GGA-PBEsol gives Sc substituting for Sr (Sc(Sr)) in SrCaZn2Sn2 (space group P3m1, trigonal) (substitution level 1/4) a lattice parameter a of 4.654 Å, a length of lattice vector c of 7.476 Å, a doped-site bond distance d_avg, averaged over the 14 nearest neighbours of 3.332 Å and a relative variation of the volume per atom of -3.889 %.
r²SCAN gives Bi substituting for Pt (Bi(Pt)) in Pt3In2 (space group P63/mmc, hexagonal) (substitution level 1/24) a density of states within about 0.4 eV of the Fermi energy of 0.271 states/eV per atom.